Calculated properties

According to r2SCAN+D4, tetragonal Li₄PH (I4₁/a, no. 88) has a softest optical mode frequency at q = 0 (negative if unstable) of 114.3 cm⁻¹, an average electronic part of the relative permittivity of 5.585 and a n_avg (long-wavelength limit, mean over directions) of 2.363. At the DFT-PBE level, wurtzite GaP (P63mc) (-1.2% uniaxial strain along [11-20]) shows a softest optical mode frequency at q = 0 (negative if unstable) of 76.53 cm⁻¹. According to PET-OMat-S (machine-learned potential), cubic antiperovskite Ca₃NBi has a softest optical mode frequency at q = 0 (negative if unstable) of 98.58 cm⁻¹. According to PET-OMat-S+D3(BJ) (machine-learned potential), tetragonal ordered Sc₀.₅In₀.₅N (P4/mmm, no. 123) (+0.75% [001] uniaxial strain) has a softest optical mode frequency at q = 0 (negative if unstable) of 156.9 cm⁻¹. According to DFT-PBEsol, a two-dimensional structure of Bi₂SSeTe (under an in-plane biaxial strain of -1.5%) has a softest optical mode frequency at q = 0 (negative if unstable) of 43.38 cm⁻¹. According to MEAM (force field), tetragonal Fe₆CoNi₅ (P4/mmm, no. 123) has a softest optical mode frequency at q = 0 (negative if unstable) of 84.76 cm⁻¹. At the MACE-MPA-0 (machine-learned potential) level, Li2TaNbO6 (R-3) (+3% biaxial strain in the (0001) plane) shows a softest optical mode frequency at q = 0 (negative if unstable) of -135.0 cm⁻¹. According to DFT (r2SCAN), tetragonal barium ditelluride (I4/mcm, no. 140) has a softest optical mode frequency at q = 0 (negative if unstable) of 15.91 cm⁻¹. At the r2SCAN+D3(BJ) level, trigonal ordered In₀.₇₅Ga₀.₂₅Te (P3m1, no. 156) shows a softest optical mode frequency at q = 0 (negative if unstable) of 16.58 cm⁻¹. At the GFN1-xTB (tight binding) level, CuPt-ordered InP₀.₅As₀.₅ (R3m, no. 160) shows a softest optical mode frequency at q = 0 (negative if unstable) of 28.82 cm⁻¹. At the PET-OMat-S (machine-learned potential) level, hexagonal Sr₂Ag₂CTe (P-6m2, no. 187) shows a softest optical mode frequency at q = 0 (negative if unstable) of -65.33 cm⁻¹. At the PET-OMat-S+D3(BJ) (machine-learned potential) level, 1T-hafnium(IV) selenide (P-3m1, no. 164) shows a softest optical mode frequency at q = 0 (negative if unstable) of 89.17 cm⁻¹. According to DFT-PBE, orthorhombic ordered Cd₀.₂₅Hg₀.₇₅S₀.₂₅Te₀.₇₅ (Pmm2, no. 25) has a softest optical mode frequency at q = 0 (negative if unstable) of 15.69 cm⁻¹. According to MACE-MPA-0 (machine-learned potential), rhombohedral SnZnSe₂ (R-3m, no. 166) has a softest optical mode frequency at q = 0 (negative if unstable) of 13.06 cm⁻¹. At the DFT-PBE level, antifluorite diiridium phosphide shows a softest optical mode frequency at q = 0 (negative if unstable) of 177.3 cm⁻¹. According to DFT-PBEsol, soda niter (NaNO₃) (ε_biax = +1.2% in the (0001) plane) has a softest optical mode frequency at q = 0 (negative if unstable) of 70.00 cm⁻¹, an average electronic part of the relative permittivity of 2.275, a n_avg (long-wavelength limit, mean over directions) of 1.508 and an extraordinary minus ordinary refractive index of -0.231. In experiments on unstrained NaNO3 (R-3c), the size of the birefringence is 0.2485 (single crystal, at 589 nm). In experiments on unstrained NaNO3 (nitratine, R-3c), the refractive index is 1.5 (at 589 nm, mean refractive index).